Calculated properties

Experiment gives BiF3 (phase not stated) at ambient pressure a density of 8.3 g/cm³. When BiF3 in P63/mmc (5 GPa) is calculated with HSE06 hybrid DFT, the cell length a is 4.034 angstrom, the length of lattice vector c is 7.089 angstrom, the ρ_calc is 8.843 g/cm³, the average nearest-neighbor distance is 2.328 angstrom, the minimum first-shell coordination distance d_min of Bi is 2.328 angstrom and the longest Bi bond length in the first coordination shell is 2.628 angstrom.